DFT results

- WPt2 (001) surface [Cmcm], slab thickness = 11.3 Å: DFT-r2SCAN workfunction 5.39 eV
- Sr2Ru3O8 (110) surface [C2/m], slab thickness = 5.4 Å: PBEsol+SOC workfunction 3.57 eV
- Ta3W2Mo2 (100) surface [P-1], slab thickness = 8.1 Å: DFT-PBEsol workfunction 4.09 eV
- Pb3Sn3SeTe5 (110) surface [P2/m], slab thickness = 3.9 Å: DFT-r2SCAN workfunction 4.18 eV
- Co2AgAl3 (110) surface [P4/mmm], slab thickness = 8.0 Å: DFT-HSE06 workfunction 4.66 eV
- Nb2CSi (11-20) surface [P63/mmc], slab thickness = 8.0 Å: DFT-r2SCAN workfunction 3.94 eV
- Sr4ZnIn, (110) surface slab, ~8 Å thick, outermost In replaced by Cd: HSE12+SOC workfunction 2.71 eV
- Ni2Si (100) surface [P4/nmm], slab thickness = 8.5 Å: DFT-HSE06 workfunction 4.81 eV [measured: Ni2Si (Pnma): work function 4.94 eV]
- Pt2Ag5, (100) surface slab, film thickness ~9 Å, {310}-oriented with respect to the parent cubic axes: DFT-r2SCAN workfunction 4.93 eV
- CaRuSn, (100) surface slab, thickness ≈ 9 Å, indices referred to the ordered cell, Sr substituted for the outermost Ca: rev-vdW-DF2 workfunction 3.46 eV
- Zr2TiN (100) surface [Immm], slab thickness = 6.6 Å: DFT (LDA) workfunction 3.20 eV
- CuAsSe (100) surface [Pnma], slab thickness = 11.6 Å: optB88-vdW workfunction 4.38 eV
- Ti3TaSn2 (10-10) surface [P-3m1], slab thickness = 4.0 Å: EV93 workfunction 3.92 eV
- NbIr4Al5 (101) surface [P4/mmm], slab thickness = 8.7 Å: DFT-r2SCAN workfunction 4.22 eV
- SrAu4ZnIn, (100) surface slab, ~7 Å thick, outermost Au replaced by Pt: DFT-HSE06 workfunction 3.78 eV
- YCu4Zn2 (101) surface [I4/mmm], slab thickness = 3.9 Å: vdW-DF3-opt1 workfunction 4.66 eV